According to DFT-LDA, ClFO6P2Te (space group P3) (remark: doubtful: it includes the strain energy of another functional's geometry) has a formation energy from the elements of -1.98 eV/atom.